First-principles data

We ran r2SCAN on an O atom (bonded to 2 In and 2 Zn; 3.96 Å from the defect) at interstitial H (charge +1; as a hydroxyl; nearest metals In at 2.6 Å, In at 2.6 Å, Ga at 2.8 Å, Zn at 3.1 Å and In at 3.1 Å) in reduced-density amorphous InGaZnO4 (ρ = 5.53 g cm⁻³) (remark: not checked against measurements; a learned potential made the glass; includes a lasting rearrangement of the glass; without the cell's charged background, about 0.2 eV higher per unit of positive charge; with the core hole its sign may differ) and found that its initial-state O 1s binding-energy shift (relative to its element's mean in the defect-free film) is 0.29 eV and its initial-state O 1s binding-energy shift (relative to the same atom without the defect) is 0.00 eV.
When an O atom (bonded to 2 In, 1 Ga and 1 Zn; 3.35 Å from the defect) at an O vacancy (charge 0; the missing O was bonded to 2 In and 2 Zn; nearest metals Zn at 1.7 Å, In at 1.7 Å, In at 2.3 Å, Zn at 3.0 Å and Ga at 3.5 Å) in a-In–Ga–Zn–O with cation ratio In:Ga:Zn = 1:1:2 is calculated with r2SCAN (remark: not checked against measurements; a learned potential made the glass; the structure isn't a minimum in HSE06; with the core hole its sign may differ), the initial-state O 1s binding-energy shift (relative to its element's mean in the defect-free film) is 0.66 eV and the initial-state O 1s binding-energy shift (relative to the same atom without the defect) is -0.18 eV.
When an O atom (bonded to 2 In, 1 Ga and 1 Zn; to 1 In, 1 Ga and 1 Zn without the defect; 2.69 Å from the defect) at an O vacancy holding two H (charge 0; as two H on metals; the missing O was bonded to 1 In, 1 Ga and 2 Zn; nearest metals Zn at 2.0 Å, Zn at 2.0 Å, Ga at 2.5 Å, In at 2.8 Å and Zn at 3.1 Å) in a-In–Ga–Zn–O with cation ratio In:Ga:Zn = 2:1:2 is calculated with r2SCAN (remark: not checked against measurements; a learned potential made the glass; includes a lasting rearrangement of the glass; with the core hole its sign may differ), the initial-state O 1s binding-energy shift (relative to its element's mean in the defect-free film) is -0.32 eV and the initial-state O 1s binding-energy shift (relative to the same atom without the defect) is -0.23 eV.
We ran r2SCAN on an O atom (neighbours Ga at 1.86 Å (which has 5 O), Ga at 1.88 Å (6 O), In at 2.07 Å (4 O); 3.52 Å from the defect) at an O vacancy (charge 0; the missing O was bonded to 1 In and 3 Ga; nearest metals In at 1.5 Å, Ga at 1.6 Å, Ga at 2.7 Å, Ga at 2.7 Å and Ga at 3.1 Å) in amorphous indium-gallium oxide (1:1 In:Ga) (remark: not checked against measurements; a learned potential made the glass; includes a lasting rearrangement of the glass; with the core hole its sign may differ) and found that its initial-state O 1s binding-energy shift (relative to its element's mean in the defect-free film) is -0.30 eV and its initial-state O 1s binding-energy shift (relative to the same atom without the defect) is -0.25 eV.
When an O atom (bonded to 1 In, 1 Ga and 2 Zn; 3.45 Å from the defect) at interstitial H (charge +1; as a hydroxyl; nearest metals Zn at 2.5 Å, In at 2.7 Å, Ga at 2.8 Å, Ga at 3.0 Å and In at 3.1 Å) in a-In–Ga–Zn–O with cation ratio In:Ga:Zn = 3:1:2 is calculated with r2SCAN (remark: not checked against measurements; a learned potential made the glass; the structure isn't a minimum in HSE06; without the cell's charged background, about 0.2 eV higher per unit of positive charge; with the core hole its sign may differ), the initial-state O 1s binding-energy shift (relative to its element's mean in the defect-free film) is 0.08 eV and the initial-state O 1s binding-energy shift (relative to the same atom without the defect) is 0.30 eV.
We ran r2SCAN on an O atom (bonded to 3 Ga; to 1 In and 3 Ga without the defect; 3.71 Å from the defect) at an O vacancy (charge +2; the missing O was bonded to 1 In and 2 Ga; nearest metals In at 1.9 Å, Ga at 2.0 Å, Ga at 2.1 Å, In at 3.3 Å and In at 3.4 Å) in amorphous indium-gallium oxide (1:2 In:Ga) (remark: not checked against measurements; a learned potential made the glass; includes a lasting rearrangement of the glass; without the cell's charged background, about 0.2 eV higher per unit of positive charge; with the core hole its sign may differ) and found that its initial-state O 1s binding-energy shift (relative to its element's mean in the defect-free film) is 0.48 eV and its initial-state O 1s binding-energy shift (relative to the same atom without the defect) is 0.30 eV.
When an O atom (bonded to 2 In and 2 Zn; 3.17 Å from the defect) at an O vacancy holding two H (charge 0; as two H on metals; the missing O was bonded to 1 In and 3 Zn; nearest metals Zn at 2.1 Å, Zn at 2.1 Å, Zn at 2.3 Å, In at 2.3 Å and Zn at 3.2 Å) in amorphous indium-zinc oxide (1:3 In:Zn) is calculated with r2SCAN (remark: not checked against measurements; a learned potential made the glass; with the core hole its sign may differ), the initial-state O 1s binding-energy shift (relative to its element's mean in the defect-free film) is -0.03 eV and the initial-state O 1s binding-energy shift (relative to the same atom without the defect) is 0.11 eV.
We ran r2SCAN on an O atom (bonded to 3 Ga; 3.98 Å from the defect) at an O vacancy holding two H (charge 0; as two H on metals; the missing O was bonded to 4 Ga; nearest metals Ga at 1.8 Å, Ga at 2.1 Å, Ga at 2.2 Å, Ga at 2.3 Å and Ga at 3.2 Å) in am-Ga2O3 (remark: not checked against measurements; a learned potential made the glass; with the core hole its sign may differ) and found that its initial-state O 1s binding-energy shift (relative to its element's mean in the defect-free film) is -0.46 eV and its initial-state O 1s binding-energy shift (relative to the same atom without the defect) is 0.25 eV.
When an O atom (bonded to 1 In, 1 Ga and 1 Zn; to 2 In, 1 Ga and 1 Zn without the defect; 3.49 Å from the defect) at interstitial H (charge +1; as a hydroxyl; nearest metals Zn at 2.3 Å, Zn at 2.3 Å, In at 2.6 Å, Ga at 2.8 Å and In at 3.0 Å) in a-In–Ga–Zn–O with cation ratio In:Ga:Zn = 2:1:1 is calculated with r2SCAN (remark: not checked against measurements; a learned potential made the glass; without the cell's charged background, about 0.2 eV higher per unit of positive charge; with the core hole its sign may differ), the initial-state O 1s binding-energy shift (relative to its element's mean in the defect-free film) is 0.73 eV and the initial-state O 1s binding-energy shift (relative to the same atom without the defect) is 0.18 eV.
When an O atom (bonded to 2 In and 1 Ga; to 3 In and 1 Ga without the defect; 3.65 Å from the defect) at interstitial H (charge -1; as a hydroxyl; nearest metals Ga at 2.4 Å, In at 2.6 Å, In at 2.6 Å, In at 2.6 Å and In at 2.9 Å) in a-In–Ga–Zn–O with cation ratio In:Ga:Zn = 2:2:1 is calculated with r2SCAN (remark: not checked against measurements; a learned potential made the glass; it may ionize in a larger cell; metals trap two of the electrons, and in HSE06 such forms are almost never as stable as charge +1; without the cell's charged background, about 0.2 eV higher per unit of positive charge; with the core hole its sign may differ), the initial-state O 1s binding-energy shift (relative to its element's mean in the defect-free film) is -0.43 eV and the initial-state O 1s binding-energy shift (relative to the same atom without the defect) is -0.27 eV.
We ran r2SCAN on an O atom (bonded to 3 In and 1 Ga; 3.14 Å from the defect) at an O vacancy (charge 0; the missing O was bonded to 3 In and 1 Zn; nearest metals In at 1.7 Å, In at 1.8 Å, In at 2.7 Å, Zn at 2.7 Å and In at 3.6 Å) in a-In–Ga–Zn–O with cation ratio In:Ga:Zn = 5:1:3 (remark: not checked against measurements; a learned potential made the glass; with the core hole its sign may differ) and found that its initial-state O 1s binding-energy shift (relative to its element's mean in the defect-free film) is 0.01 eV and its initial-state O 1s binding-energy shift (relative to the same atom without the defect) is 0.04 eV.
When an O atom (bonded to 2 Ga and 1 Zn; 1.71 Å from the defect) at interstitial H (charge +1; as a hydroxyl; nearest metals Ga at 2.2 Å, Zn at 2.4 Å, Zn at 2.5 Å, Zn at 2.6 Å and Ga at 2.7 Å) in amorphous gallium-zinc oxide (1:1 Ga:Zn) is calculated with r2SCAN (remark: not checked against measurements; a learned potential made the glass; without the cell's charged background, about 0.2 eV higher per unit of positive charge; with the core hole its sign may differ), the initial-state O 1s binding-energy shift (relative to its element's mean in the defect-free film) is 0.60 eV and the initial-state O 1s binding-energy shift (relative to the same atom without the defect) is 0.29 eV.
We ran r2SCAN on an O atom (bonded to 4 In; 3.23 Å from the defect) at an O vacancy (charge 0; the missing O was bonded to 3 In; nearest metals In at 1.9 Å, In at 2.0 Å, In at 2.3 Å, In at 3.5 Å and In at 3.8 Å) in a-In–Ga–Zn–O with cation ratio In:Ga:Zn = 10:1:1 (remark: not checked against measurements; a learned potential made the glass; it may ionize in a larger cell; with the core hole its sign may differ) and found that its initial-state O 1s binding-energy shift (relative to its element's mean in the defect-free film) is -0.10 eV and its initial-state O 1s binding-energy shift (relative to the same atom without the defect) is -0.06 eV.
We ran r2SCAN on an O atom (bonded to 1 In, 1 Ga and 3 Zn; 3.44 Å from the defect) at interstitial H (charge +1; as a hydroxyl; nearest metals Ga at 2.4 Å, Zn at 2.6 Å, In at 2.6 Å, Ga at 2.7 Å and Zn at 2.9 Å) in a-In–Ga–Zn–O with cation ratio In:Ga:Zn = 1:3:2 (remark: not checked against measurements; a learned potential made the glass; without the cell's charged background, about 0.2 eV higher per unit of positive charge; with the core hole its sign may differ) and found that its initial-state O 1s binding-energy shift (relative to its element's mean in the defect-free film) is 0.02 eV and its initial-state O 1s binding-energy shift (relative to the same atom without the defect) is 0.15 eV.
We ran r2SCAN on an O atom (neighbours Ga at 1.87 Å (which has 4 O), Ga at 2.07 Å (5 O), Zn at 2.20 Å (5 O), In at 2.21 Å (5 O); 3.01 Å from the defect) at interstitial H (charge -1; as H on metal; nearest metals Zn at 1.6 Å, In at 2.2 Å, Ga at 2.2 Å, Ga at 3.3 Å and Zn at 3.6 Å) in a-In–Ga–Zn–O with cation ratio In:Ga:Zn = 1:2:1 (remark: not checked against measurements; a learned potential made the glass; usually not the lowest form at this charge; includes a lasting rearrangement of the glass; without the cell's charged background, about 0.2 eV higher per unit of positive charge; with the core hole its sign may differ) and found that its initial-state O 1s binding-energy shift (relative to its element's mean in the defect-free film) is 0.16 eV and its initial-state O 1s binding-energy shift (relative to the same atom without the defect) is 0.59 eV.
We ran r2SCAN on an O atom (bonded to 3 In and 1 Zn; 2.82 Å from the defect) at an O vacancy holding two H (charge +2; as one H on metal and a hydroxyl; the missing O was bonded to 3 In; nearest metals In at 2.1 Å, In at 2.1 Å, In at 2.3 Å, In at 3.4 Å and In at 3.6 Å) in amorphous indium-zinc oxide (5:1 In:Zn) (remark: not checked against measurements; a learned potential made the glass; includes a lasting rearrangement of the glass; without the cell's charged background, about 0.2 eV higher per unit of positive charge; with the core hole its sign may differ) and found that its initial-state O 1s binding-energy shift (relative to its element's mean in the defect-free film) is 0.10 eV and its initial-state O 1s binding-energy shift (relative to the same atom without the defect) is 0.13 eV.
When an O atom (bonded to 2 In, 1 Ga and 1 Zn; 3.20 Å from the defect) at an O vacancy holding one H (charge +1; as H on metal; the missing O was bonded to 1 In, 1 Ga and 1 Zn; nearest metals Ga at 1.9 Å, Zn at 2.3 Å, In at 2.6 Å, Zn at 3.0 Å and In at 3.5 Å) in amorphous In-Ga-Zn oxide (In:Ga:Zn = 4:2:3) is calculated with r2SCAN (remark: not checked against measurements; a learned potential made the glass; without the cell's charged background, about 0.2 eV higher per unit of positive charge; with the core hole its sign may differ), the initial-state O 1s binding-energy shift (relative to its element's mean in the defect-free film) is 0.46 eV and the initial-state O 1s binding-energy shift (relative to the same atom without the defect) is 0.19 eV.
We ran r2SCAN on an O atom (bonded to 4 In; 3.83 Å from the defect) at interstitial H (charge -1; as H on metal; nearest metals In at 1.8 Å, In at 2.0 Å, In at 2.2 Å, In at 3.0 Å and In at 3.4 Å) in am-In2O3 (remark: not checked against measurements; a learned potential made the glass; usually not the lowest form at this charge; includes a lasting rearrangement of the glass; without the cell's charged background, about 0.2 eV higher per unit of positive charge; with the core hole its sign may differ) and found that its initial-state O 1s binding-energy shift (relative to its element's mean in the defect-free film) is 0.14 eV and its initial-state O 1s binding-energy shift (relative to the same atom without the defect) is -0.06 eV.
When an O atom (bonded to 4 Zn; 3.19 Å from the defect) at interstitial H (charge -1; as H on metal; nearest metals Zn at 1.6 Å, Zn at 1.7 Å, Zn at 2.7 Å, Zn at 2.7 Å and Zn at 2.8 Å) in amorphous indium-zinc oxide (1:5 In:Zn) is calculated with r2SCAN (remark: not checked against measurements; a learned potential made the glass; usually not the lowest form at this charge; without the cell's charged background, about 0.2 eV higher per unit of positive charge; with the core hole its sign may differ), the initial-state O 1s binding-energy shift (relative to its element's mean in the defect-free film) is 0.05 eV and the initial-state O 1s binding-energy shift (relative to the same atom without the defect) is 0.04 eV.
We ran r2SCAN on an O atom (neighbours Zn at 1.97 Å (which has 3 O), In at 2.24 Å (5 O), In at 2.28 Å (6 O), In at 2.31 Å (5 O); 2.75 Å from the defect) at an O vacancy holding one H (charge +1; as H on metal; the missing O was bonded to 2 In and 1 Zn; nearest metals Zn at 1.9 Å, In at 1.9 Å, In at 2.1 Å, Zn at 3.4 Å and Zn at 3.5 Å) in amorphous indium-zinc oxide (1:1 In:Zn) (remark: not checked against measurements; a learned potential made the glass; without the cell's charged background, about 0.2 eV higher per unit of positive charge; with the core hole its sign may differ) and found that its initial-state O 1s binding-energy shift (relative to its element's mean in the defect-free film) is 0.42 eV and its initial-state O 1s binding-energy shift (relative to the same atom without the defect) is 0.40 eV.
We ran r2SCAN on an O atom (bonded to 4 Zn; 2.97 Å from the defect) at an O vacancy holding one H (charge +1; as H on metal; the missing O was bonded to 1 Ga and 3 Zn; nearest metals Zn at 1.7 Å, Zn at 1.9 Å, Zn at 2.2 Å, Ga at 2.9 Å and Zn at 2.9 Å) in amorphous In-Ga-Zn oxide (In:Ga:Zn = 1:3:6) (remark: not checked against measurements; a learned potential made the glass; without the cell's charged background, about 0.2 eV higher per unit of positive charge; with the core hole its sign may differ) and found that its initial-state O 1s binding-energy shift (relative to its element's mean in the defect-free film) is 0.00 eV and its initial-state O 1s binding-energy shift (relative to the same atom without the defect) is 0.26 eV.
When an O atom (bonded to 3 In; 3.70 Å from the defect) at an O vacancy holding one H (charge +1; as H on metal; the missing O was bonded to 4 In; nearest metals In at 2.1 Å, In at 2.2 Å, In at 2.6 Å, In at 3.0 Å and In at 3.5 Å) in amorphous indium-zinc oxide (2:1 In:Zn) is calculated with r2SCAN (remark: not checked against measurements; a learned potential made the glass; without the cell's charged background, about 0.2 eV higher per unit of positive charge; with the core hole its sign may differ), the initial-state O 1s binding-energy shift (relative to its element's mean in the defect-free film) is -0.30 eV and the initial-state O 1s binding-energy shift (relative to the same atom without the defect) is 0.17 eV.
We ran r2SCAN on an O atom (bonded to 2 Ga and 2 Zn; 3.71 Å from the defect) at an O vacancy (charge +2; the missing O was bonded to 4 Zn; nearest metals Zn at 2.2 Å, Zn at 2.6 Å, Zn at 3.0 Å, Ga at 3.1 Å and Zn at 3.2 Å) in amorphous Ga-Zn oxide (Ga:Zn = 1:2) (remark: not checked against measurements; a learned potential made the glass; without the cell's charged background, about 0.2 eV higher per unit of positive charge; with the core hole its sign may differ) and found that its initial-state O 1s binding-energy shift (relative to its element's mean in the defect-free film) is 0.45 eV and its initial-state O 1s binding-energy shift (relative to the same atom without the defect) is -0.05 eV.
When an O atom (bonded to 4 Zn; 3.21 Å from the defect) at interstitial H (charge -1; as a hydroxyl; nearest metals Zn at 2.2 Å, Ga at 2.3 Å, Zn at 2.5 Å, Zn at 2.6 Å and Zn at 2.7 Å) in amorphous gallium-zinc oxide (1:5 Ga:Zn) is calculated with r2SCAN (remark: not checked against measurements; a learned potential made the glass; metals trap two of the electrons, and in HSE06 such forms are almost never as stable as charge +1; includes a lasting rearrangement of the glass; without the cell's charged background, about 0.2 eV higher per unit of positive charge; with the core hole its sign may differ), the initial-state O 1s binding-energy shift (relative to its element's mean in the defect-free film) is -0.05 eV and the initial-state O 1s binding-energy shift (relative to the same atom without the defect) is -0.01 eV.